Calculated properties

[DFT-r2SCAN] SrIrGa2 (Cmcm): free-carrier plasma energy without interband screening = 4.48 eV, minimum unscreened plasma energy over polarizations = 2.46 eV, lowest plasmon energy = 13.60 eV, −ε′/ε″ (633 nm) = 0.49, fraction of incident sunlight absorbed by an opaque specimen = 42 %, visible transmittance T_vis at a film thickness of 10 nm = 37 %
[DFT-r2SCAN] Tb5Tl3 (P63/mcm, hexagonal): free-carrier plasma energy without interband screening = 1.76 eV, minimum unscreened plasma energy over polarizations = 1.55 eV, lowest plasmon energy = 12.60 eV, fraction of incident sunlight absorbed by an opaque specimen = 49 %, visible transmittance T_vis at a film thickness of 10 nm = 29 %, bandwidth of hyperbolic dispersion = 0.00 eV
[DFT-r2SCAN] CsCl-type ruthenium monosilicide: free-carrier plasma energy without interband screening = 5.80 eV, fraction of incident sunlight absorbed by an opaque specimen = 48 %, visible transmittance T_vis at a film thickness of 10 nm = 36 %, ⟨ε_2^inter⟩ (800–2500 nm) = 9.0
[DFT-r2SCAN] Mg4ZrNb3N8 (R-3m, rhombohedral): free-carrier plasma energy without interband screening = 4.35 eV, minimum unscreened plasma energy over polarizations = 2.60 eV, lowest plasmon energy = 1.76 eV, energy width of the transparent range above the plasmon = 0.57 eV, fraction of incident sunlight absorbed by an opaque specimen = 56 %, visible transmittance T_vis at a film thickness of 10 nm = 84 %
[DFT-r2SCAN] SrPdZnGa2 (I-4m2, tetragonal): free-carrier plasma energy without interband screening = 5.47 eV, lowest plasmon energy = 12.25 eV, −ε′/ε″ (633 nm) = 0.51, fraction of incident sunlight absorbed by an opaque specimen = 34 %, visible transmittance T_vis at a film thickness of 10 nm = 31 %, bandwidth of hyperbolic dispersion = 0.00 eV
[DFT-r2SCAN] Ba3MgIn2 (P4/mmm): free-carrier plasma energy without interband screening = 3.43 eV, minimum unscreened plasma energy over polarizations = 2.84 eV, lowest plasmon energy = 8.84 eV, −ε′/ε″ (633 nm) = 0.65, fraction of incident sunlight absorbed by an opaque specimen = 38 %, visible transmittance T_vis at a film thickness of 10 nm = 39 %
[DFT-r2SCAN] Sc3Pt2Zn (P-3m1, trigonal): free-carrier plasma energy without interband screening = 4.12 eV, minimum unscreened plasma energy over polarizations = 3.82 eV, lowest plasmon energy = 12.81 eV, −ε′/ε″ (633 nm) = 0.63, fraction of incident sunlight absorbed by an opaque specimen = 40 %, visible transmittance T_vis at a film thickness of 10 nm = 56 %
[DFT-r2SCAN] Nd2Co3Al9 (Cmcm, orthorhombic): free-carrier plasma energy without interband screening = 2.60 eV, minimum unscreened plasma energy over polarizations = 1.90 eV, lowest plasmon energy = 16.09 eV, fraction of incident sunlight absorbed by an opaque specimen = 48 %, visible transmittance T_vis at a film thickness of 10 nm = 18 %, bandwidth of hyperbolic dispersion = 0.00 eV